| compound | system | theory | remark | energy of the final state relative to the neutral passivated site alone and a hole at the valence edge of Si0.75Ge0.25 [eV] |
|---|---|---|---|---|
| Si dangling-bond defect backed by Ge, O and Si, one each, near the interface of HfO₂/SiO₂ on Si₀.₇₅Ge₀.₂₅(001) strained to Si | 0.6 Å into the Si0.75Ge0.25 from interface 1, the upper (001) face of Si0.75Ge0.25 against SiO2, total charge +1, reaction: Si-H → bare Si + H on a nearby anion | r2SCAN meta-GGA | one path at one site in one model; the end is hardly a minimum; the same calculation in HSE06 missed its lab check | 2.47 |